Q: What does DFT (r2SCAN) give for GaV4S8 (F-43m)?
A: The average on-site force constant of Ga is 181 N/m, the average on-site force constant of V is 201 N/m and the average on-site force constant of S is 158 N/m.

Task: estimate the r2SCAN+U result for NiRhTeO6 (P42nm).
Answer: average on-site force constant of Ni 236 N/m, average on-site force constant of Rh 567 N/m, average on-site force constant of Te 531 N/m and average on-site force constant of O 236 N/m

Q: What does DFT (r2SCAN) give for Mn2GeSe4 (Pnma)?
A: The average on-site force constant of Mn is 61 N/m, the average on-site force constant of Ge is 208 N/m and the average on-site force constant of Se is 109 N/m.

Q: What does DFT (r2SCAN) give for Cu3Au-type Zr3In?
A: The average on-site force constant of Zr is 112 N/m and the average on-site force constant of In is 118 N/m.

Task: estimate the DFT (r2SCAN) result for Zr6AlTe2 (P-62m).
Answer: average on-site force constant of Zr 124 N/m, average on-site force constant of Al 168 N/m and average on-site force constant of Te 147 N/m

Q: What does r2SCAN+rVV10 give for ZnAl2Te2Se2 (P1)?
A: The average on-site force constant of Zn is 88 N/m, the average on-site force constant of Al is 154 N/m, the average on-site force constant of Te is 124 N/m and the average on-site force constant of Se is 128 N/m.

Task: estimate the r2SCAN+rVV10 result for SrYAgTe3 (P21/m).
Answer: average on-site force constant of Ag 50 N/m, average on-site force constant of Sr 53 N/m, average on-site force constant of Y 99 N/m and average on-site force constant of Te 83 N/m

Q: What does DFT (r2SCAN) give for BaPr2MnS5 (I4/mcm)?
A: The average on-site force constant of Ba is 44 N/m, the average on-site force constant of Pr is 115 N/m, the average on-site force constant of Mn is 140 N/m and the average on-site force constant of S is 98 N/m.

Task: estimate the r2SCAN+rVV10 result for IrSb3S6 (P21/m).
Answer: average on-site force constant of Ir 303 N/m, average on-site force constant of Sb 123 N/m and average on-site force constant of S 129 N/m

Q: What does DFT (r2SCAN) give for Ag6TiF12 (R-3)?
A: The average on-site force constant of Ag is 96 N/m, the average on-site force constant of Ti is 418 N/m and the average on-site force constant of F is 78 N/m.

Q: What does DFT (r2SCAN) give for SrGaGe (P63/mmc)?
A: The average on-site force constant of Sr is 68 N/m, the average on-site force constant of Ga is 97 N/m and the average on-site force constant of Ge is 104 N/m.

Task: estimate the DFT (r2SCAN) result for TlBS3 (P21/c).
Answer: average on-site force constant of Tl 17 N/m, average on-site force constant of B 257 N/m and average on-site force constant of S 182 N/m

Q: What does DFT (r2SCAN) give for V6C5 (P3112)?
A: The average on-site force constant of V is 301 N/m and the average on-site force constant of C is 301 N/m.

Q: What does DFT (r2SCAN) give for Pt2Ga3 (P-3m1)?
A: The average on-site force constant of Pt is 125 N/m and the average on-site force constant of Ga is 112 N/m.

Task: estimate the r2SCAN+rVV10 result for AsOF (Cc).
Answer: average on-site force constant of As 399 N/m, average on-site force constant of O 257 N/m and average on-site force constant of F 125 N/m

Task: estimate the DFT (r2SCAN) result for HgS2O7 (P21/c).
Answer: average on-site force constant of Hg 114 N/m, average on-site force constant of S 1191 N/m and average on-site force constant of O 369 N/m

Q: What does DFT (r2SCAN) give for tetragonal BaO2 (I4/mmm)?
A: The average on-site force constant of Ba is 101 N/m and the average on-site force constant of O is 165 N/m.

Task: estimate the DFT (r2SCAN) result for LaMgB3O7 (Cmme).
Answer: average on-site force constant of La 181 N/m, average on-site force constant of Mg 223 N/m, average on-site force constant of B 480 N/m and average on-site force constant of O 352 N/m

Q: What does DFT (r2SCAN) give for Ca2TiSnSi2O10 (P-1)?
A: The average on-site force constant of Ca is 122 N/m, the average on-site force constant of Ti is 367 N/m, the average on-site force constant of Sn is 472 N/m, the average on-site force constant of Si is 701 N/m and the average on-site force constant of O is 279 N/m.

Task: estimate the DFT (r2SCAN) result for Na5NpO6 (C2/m).
Answer: average on-site force constant of Na 66 N/m, average on-site force constant of Np 835 N/m and average on-site force constant of O 154 N/m

Task: estimate the r2SCAN+rVV10 result for PtN2Se2 (C2/m).
Answer: average on-site force constant of Pt 315 N/m, average on-site force constant of N 794 N/m and average on-site force constant of Se 160 N/m

Task: estimate the DFT (r2SCAN) result for Sr2NH (R-3m).
Answer: average on-site force constant of Sr 100 N/m, average on-site force constant of N 97 N/m and average on-site force constant of H 23 N/m

Task: estimate the DFT (r2SCAN) result for Ca3UO6 (P21/c).
Answer: average on-site force constant of Ca 128 N/m, average on-site force constant of U 684 N/m and average on-site force constant of O 154 N/m

Task: estimate the r2SCAN+rVV10 result for AgVP2S6 (P2/c).
Answer: average on-site force constant of Ag 23 N/m, average on-site force constant of V 145 N/m, average on-site force constant of P 366 N/m and average on-site force constant of S 156 N/m